Simulation summary

Calculations on a (010) slab of Al2Si2O7 (about 12 Å thick (on the ordered crystal's own axes), with In for the outermost Al) with GGA-PBEsol yield a mean nearest-neighbour distance of 1.687 Å, an out-of-plane distance between the outermost atoms of 11.32 Å and a nearest-neighbour distance from a substitution site to the rest of the slab of 1.974 Å.

Calculations on the (10-10) surface of Y3RhGa3Sn2 in P-62m (6.2 Å film) with r²SCAN yield a mean nearest-neighbour distance of 2.756 Å, a film thickness t from the outermost nuclear positions of 4.707 Å and a minimum nearest-neighbour distance of 2.665 Å.

Calculations on a (100)-oriented surface of intermetallic HfTi2Ga2 in P4/mbm (3.6 Å film) with r²SCAN yield a mean nearest-neighbour distance of 2.743 Å, a film thickness t from the outermost nuclear positions of 2.153 Å and a minimum nearest-neighbour distance of 2.680 Å.

Calculations on a (11-20)-oriented surface of intermetallic La6Ag2Zn in P-3m1 (10.9 Å film) with r²SCAN yield a mean nearest-neighbour distance of 3.126 Å, a film thickness t from the outermost nuclear positions of 8.929 Å and a minimum nearest-neighbour distance of 3.074 Å.

With r²SCAN, we obtain for a (110)-oriented surface of intermetallic HfFePtAl in F-43m (6.6 Å film) a mean nearest-neighbour distance of 2.638 Å, a film thickness t from the outermost nuclear positions of 4.570 Å and a minimum nearest-neighbour distance of 2.606 Å.

With r²SCAN, we obtain for a (110)-oriented surface of intermetallic TaIrZn2 in F-43m (6.5 Å film) a mean nearest-neighbour distance of 2.559 Å, a film thickness t from the outermost nuclear positions of 5.374 Å and a minimum nearest-neighbour distance of 2.516 Å.

Calculations on a (110)-oriented surface of intermetallic Ti3Al7 in C2/m (15.0 Å film) with r²SCAN yield a mean nearest-neighbour distance of 2.701 Å, a film thickness t from the outermost nuclear positions of 14.14 Å and a minimum nearest-neighbour distance of 2.597 Å.

Calculations on a (100)-oriented surface of strontium manganese germanide (SrMnGe) in P4/nmm (9.9 Å film) with GGA-PBEsol yield a mean nearest-neighbour distance of 2.598 Å, a film thickness t from the outermost nuclear positions of 8.211 Å and a minimum nearest-neighbour distance of 2.301 Å.

Calculations on a 2D slab of TiPt3TeSe7 in Cm (2 layers) with r2SCAN+D3(BJ) yield a mean nearest-neighbour distance of 2.495 Å, an out-of-plane distance between the outermost atoms of 9.106 Å and an average interlayer spacing of 5.930 Å.

Calculations on the (101) surface of Ba2Sr2Zn in I4/mmm (12.1 Å film) with r²SCAN yield a mean nearest-neighbour distance of 3.538 Å, a film thickness t from the outermost nuclear positions of 11.86 Å and a minimum nearest-neighbour distance of 3.240 Å.

Calculations on a (110)-oriented surface of hafnium oxide (Hf4O) in Fdd2 (14.9 Å film) with r²SCAN yield a mean nearest-neighbour distance of 2.233 Å, a film thickness t from the outermost nuclear positions of 14.10 Å and a minimum nearest-neighbour distance of 2.157 Å.

Calculations on a (100)-oriented surface of intermetallic NbPd in C2/m (13.6 Å film) with r²SCAN yield a mean nearest-neighbour distance of 2.673 Å, a film thickness t from the outermost nuclear positions of 11.27 Å and a minimum nearest-neighbour distance of 2.670 Å.

With HSE, we obtain for a (11-20)-oriented surface of rubidium yttrium scandium sulfide (Rb2YScS4) in P-3m1 (5.9 Å film) a mean nearest-neighbour distance of 2.715 Å, a film thickness t from the outermost nuclear positions of 4.997 Å and a minimum nearest-neighbour distance of 2.415 Å.

With HSE, we obtain for the (110) surface of BeZnS2 in I-42d (5.4 Å film) a mean nearest-neighbour distance of 2.097 Å, a film thickness t from the outermost nuclear positions of 4.083 Å and a minimum nearest-neighbour distance of 2.004 Å.

With GGA-PBEsol, we obtain for a (110) slab of strontium palladium copper arsenide (Sr2PdCuAs4) (about 8 Å thick (on the ordered crystal's own axes), with Pt for the outermost Pd) a mean nearest-neighbour distance of 2.579 Å, an out-of-plane distance between the outermost atoms of 6.742 Å and a nearest-neighbour distance from a substitution site to the rest of the slab of 2.366 Å.

Calculations on a (110)-oriented surface of PbRa2TeO6 in Fm-3m (12.3 Å film) with HSE yield a mean nearest-neighbour distance of 2.129 Å, a film thickness t from the outermost nuclear positions of 11.27 Å and a minimum nearest-neighbour distance of 1.868 Å.

Calculations on a (010)-oriented surface of Ba2CN2Br2 in C2/m (6.9 Å film) with HSE yield a mean nearest-neighbour distance of 2.203 Å, a film thickness t from the outermost nuclear positions of 5.205 Å and a minimum nearest-neighbour distance of 1.226 Å.

Calculations on a (100)-oriented surface of CuSbTe in Pnma (12.8 Å film) with GGA-PBEsol yield a mean nearest-neighbour distance of 2.507 Å, a film thickness t from the outermost nuclear positions of 11.01 Å and a minimum nearest-neighbour distance of 2.478 Å.

Calculations on a (110)-oriented surface of intermetallic TaRu2In in P4/mmm (6.7 Å film) with r²SCAN yield a mean nearest-neighbour distance of 2.647 Å, a film thickness t from the outermost nuclear positions of 5.207 Å and a minimum nearest-neighbour distance of 2.586 Å.

With r²SCAN, we obtain for a (010)-oriented surface of intermetallic Y2PtGa2 in C2/m (6.4 Å film) a mean nearest-neighbour distance of 2.700 Å, a film thickness t from the outermost nuclear positions of 4.706 Å and a minimum nearest-neighbour distance of 2.472 Å.

With GGA-PBEsol, we obtain for a (100) slab of zirconium iridium silicide (ZrIrSi) (about 13 Å thick, with Pb for the outermost Si) a mean nearest-neighbour distance of 2.538 Å, an out-of-plane distance between the outermost atoms of 14.04 Å and a nearest-neighbour distance from a substitution site to the rest of the slab of 2.712 Å.

With r2SCAN+D3(BJ), we obtain for a 2D slab of NbTaCSe2 in P3m1 (2 layers) a mean nearest-neighbour distance of 2.386 Å, an out-of-plane distance between the outermost atoms of 14.89 Å and an average interlayer spacing of 9.026 Å.

Calculations on a (100)-oriented surface of Zn4O3S in I-42m (11.9 Å film) with r²SCAN yield a mean nearest-neighbour distance of 1.949 Å, a film thickness t from the outermost nuclear positions of 10.43 Å and a minimum nearest-neighbour distance of 1.768 Å.

With GGA-PBEsol, we obtain for a (11-20) slab of titanium gallium nitride (Ti6GaN) (about 12 Å thick (on the ordered crystal's own axes), with Sn for the outermost Ti) a mean nearest-neighbour distance of 2.151 Å, an out-of-plane distance between the outermost atoms of 11.14 Å and a nearest-neighbour distance from a substitution site to the rest of the slab of 2.592 Å.